Calculated properties

[DFT (PBEsol)] low-cristobalite SiO2(101) (single-silanol coverage: 4.9 nm⁻²), band of the antisymmetric Si-O stretch of O bonded to two Si (one mode per cell) at the reacting site before the step O-SiMe3* + WF6 → O-WF5* + SiMe3F (earlier: SiMe3(NMe2) binds at O-H and loses NMe2 as HNMe2), computational cell 1.6 nm² in area (remark: such values missed their lab check in r2SCAN+rVV10): harmonic normal-mode frequency = 1056 cm-1